crystal  space group  theory  permittivity at 633 nm (ε1)  permittivity at 633 nm (ε2)
Y-Mg-Ru compound Y5Mg4Ru  P4/mmm  r2SCAN meta-GGA  -2.1  15
SrLaAgZn  F-43m  r2SCAN meta-GGA  -2.5  14
ordered La2ZnIn0.5Al0.5  R-3m  r2SCAN meta-GGA  -1.9  24
Ta-Rh compound TaRh2  Pnma  r2SCAN meta-GGA  10  24
Dy-V-Sn compound DyV6Sn6  P6/mmm  r2SCAN meta-GGA  2.8  16
Sr-Pd-Sn compound Sr3Pd2Sn7  Cmmm  r2SCAN meta-GGA  -5.3  15
Ta-Au-Zn compound TaAu3Zn2  P4/mmm  r2SCAN meta-GGA  -7.6  9.7
Y8As3PTe4  R-3m  r2SCAN+rVV10  5.7  4.1
La-Mg-Ni-Cu compound La2Mg4NiCu  Amm2  r2SCAN meta-GGA  -9.3  25
Y2Au3Ga5  P-4m2  r2SCAN meta-GGA  0.53  22
Li-Pr-Sn compound LiPrSn2  Cmcm  r2SCAN meta-GGA  0.87  19
Ru-Hf-Ga compound Ru2HfGa  Fm-3m  r2SCAN meta-GGA  15  17
zirconium thallium sulfide (Zr3TlS)  Cmcm  r2SCAN meta-GGA  1.4  19
ordered Sr0.5Ca0.5AgZn  P-3m1  r2SCAN meta-GGA  -12  9.1
Ca-Cu compound CaCu12  I4/mmm  r2SCAN meta-GGA  -11  10
MnRh3Zn3  R-3m  r2SCAN meta-GGA  -0.16  24
silver nickel oxide (Ag3Ni2O4)  P63/mmc  r2SCAN meta-GGA  4.5  8.6
Nb5Ga2Ge  I4/mcm  r2SCAN meta-GGA  6.2  25
Y5Pd6  Cmmm  r2SCAN meta-GGA  -1.1  16
Y-Sc-Pt compound YScPt2  P21/m  r2SCAN meta-GGA  -6.8  18
CaLa3Pt3  R-3  r2SCAN meta-GGA  -2.6  10
Ru-Nb-Ga compound Ru2NbGa  P4/mmm  r2SCAN meta-GGA  24  29
La-Y-Cu compound LaY5Cu4  P4/mmm  r2SCAN meta-GGA  -6.0  11
YLa3Ge2C  Immm  r2SCAN meta-GGA  5.9  13